DFT (r2SCAN) gives an O atom (neighbours Ga at 1.85 Å (which has 4 O), Ga at 1.93 Å (5 O), Zn at 2.12 Å (4 O), In at 2.25 Å (6 O); 3.6 Å from the defect) at an O vacancy (charge 0; the missing O was bonded to 2 In and 1 Ga; nearest metals In at 1.7 Å, In at 1.8 Å, Ga at 2.2 Å, Ga at 2.9 Å and In at 3.4 Å) in InGaZnO4 (amorphous, low density, 5.24 g/cm³) (remark: such values missed their lab check; a learned potential made the glass; the sign means little, as η is near 1) a ¹⁷O quadrupolar coupling constant C_Q of 2.98 MHz and a η (EFG) of 0.99.